{"formula": "amorphous InGaZnO4", "case": "O atom (bonded to 2 In, 1 Ga and 1 Zn; 2.91 Å from the defect) at an O vacancy (charge 0; the missing O was bonded to 1 In and 3 Zn; nearest metals Zn at 1.7 Å, Zn at 1.9 Å, In at 2.0 Å, Zn at 2.5 Å and Ga at 3.5 Å)", "xc": "DFT-r2SCAN", "remark": "not checked against measurements; a learned potential made the glass; it may ionize in a larger cell; with the core hole its sign may differ", "initial-state O 1s binding-energy shift (relative to its element's mean in the defect-free film) [eV]": -0.03, "initial-state O 1s binding-energy shift (relative to the same atom without the defect) [eV]": -0.11}
{"formula": "amorphous In-Ga-Zn oxide (In:Ga:Zn = 1:4:1)", "case": "O atom (bonded to 1 In and 2 Ga; 2.66 Å from the defect) at interstitial H (charge -1; as H on metal; nearest metals Ga at 1.6 Å, Ga at 1.7 Å, Ga at 2.9 Å, Ga at 3.1 Å and Ga at 3.2 Å)", "xc": "DFT-r2SCAN", "remark": "not checked against measurements; a learned potential made the glass; usually not the lowest form at this charge; without the cell's charged background, about 0.2 eV higher per unit of positive charge; with the core hole its sign may differ", "initial-state O 1s binding-energy shift (relative to its element's mean in the defect-free film) [eV]": 0.53, "initial-state O 1s binding-energy shift (relative to the same atom without the defect) [eV]": -0.02}
{"formula": "amorphous oxide with a metal composition of In:Ga:Zn = 2:1:1", "case": "O atom (bonded to 1 In, 1 Ga and 1 Zn; 2.92 Å from the defect) at interstitial H (charge +1; as a hydroxyl; nearest metals In at 2.6 Å, Ga at 2.6 Å, In at 2.6 Å, Ga at 2.6 Å and In at 2.9 Å)", "xc": "DFT-r2SCAN", "remark": "not checked against measurements; a learned potential made the glass; includes a lasting rearrangement of the glass; without the cell's charged background, about 0.2 eV higher per unit of positive charge; with the core hole its sign may differ", "initial-state O 1s binding-energy shift (relative to its element's mean in the defect-free film) [eV]": 0.00, "initial-state O 1s binding-energy shift (relative to the same atom without the defect) [eV]": -0.13}
{"formula": "indium zinc oxide (amorphous, 1 In per 2 Zn)", "case": "O atom (bonded to 4 Zn; 3.15 Å from the defect) at an O vacancy (charge +2; the missing O was bonded to 1 In and 3 Zn; nearest metals In at 2.3 Å, Zn at 2.4 Å, Zn at 2.5 Å, Zn at 2.7 Å and Zn at 3.3 Å)", "xc": "DFT-r2SCAN", "remark": "not checked against measurements; a learned potential made the glass; without the cell's charged background, about 0.2 eV higher per unit of positive charge; with the core hole its sign may differ", "initial-state O 1s binding-energy shift (relative to its element's mean in the defect-free film) [eV]": 0.46, "initial-state O 1s binding-energy shift (relative to the same atom without the defect) [eV]": 0.15}
{"formula": "amorphous oxide with a metal composition of In:Ga:Zn = 4:1:1", "case": "O atom (bonded to 2 In and 1 Ga; 2.28 Å from the defect) at an O vacancy (charge +2; the missing O was bonded to 2 In, 1 Ga and 1 Zn; nearest metals Ga at 2.3 Å, In at 2.3 Å, In at 2.5 Å, Zn at 2.7 Å and In at 3.6 Å)", "xc": "DFT-r2SCAN", "remark": "not checked against measurements; a learned potential made the glass; includes a lasting rearrangement of the glass; without the cell's charged background, about 0.2 eV higher per unit of positive charge; with the core hole its sign may differ", "initial-state O 1s binding-energy shift (relative to its element's mean in the defect-free film) [eV]": 0.47, "initial-state O 1s binding-energy shift (relative to the same atom without the defect) [eV]": 0.40}
{"formula": "amorphous In-Ga-Zn oxide (In:Ga:Zn = 2:2:1)", "case": "O atom (bonded to 2 In, 1 Ga and 1 Zn; 3.86 Å from the defect) at interstitial H (charge -1; as a hydroxyl; nearest metals Ga at 2.4 Å, In at 2.6 Å, In at 2.6 Å, In at 2.6 Å and In at 2.9 Å)", "xc": "DFT-r2SCAN", "remark": "not checked against measurements; a learned potential made the glass; it may ionize in a larger cell; metals trap two of the electrons, and in HSE06 such forms are almost never as stable as charge +1; without the cell's charged background, about 0.2 eV higher per unit of positive charge; with the core hole its sign may differ", "initial-state O 1s binding-energy shift (relative to its element's mean in the defect-free film) [eV]": -0.07, "initial-state O 1s binding-energy shift (relative to the same atom without the defect) [eV]": -0.17}
{"formula": "a-In2O3", "case": "O atom (bonded to 3 In; 2.87 Å from the defect) at an O vacancy (charge 0; the missing O was bonded to 3 In; nearest metals In at 1.5 Å, In at 2.0 Å, In at 2.3 Å, In at 3.4 Å and In at 3.6 Å)", "xc": "DFT-r2SCAN", "remark": "not checked against measurements; a learned potential made the glass; it may ionize in a larger cell; with the core hole its sign may differ", "initial-state O 1s binding-energy shift (relative to its element's mean in the defect-free film) [eV]": -0.11, "initial-state O 1s binding-energy shift (relative to the same atom without the defect) [eV]": 0.00}
{"formula": "amorphous oxide with a metal composition of In:Ga:Zn = 1:1:2", "case": "O atom (bonded to 2 Ga and 1 Zn; 3.73 Å from the defect) at interstitial H (charge -1; as H on metal; nearest metals Ga at 1.6 Å, Zn at 2.1 Å, Ga at 2.6 Å, Zn at 2.7 Å and Ga at 3.1 Å)", "xc": "DFT-r2SCAN", "remark": "not checked against measurements; a learned potential made the glass; usually not the lowest form at this charge; without the cell's charged background, about 0.2 eV higher per unit of positive charge; with the core hole its sign may differ", "initial-state O 1s binding-energy shift (relative to its element's mean in the defect-free film) [eV]": -0.07, "initial-state O 1s binding-energy shift (relative to the same atom without the defect) [eV]": -0.01}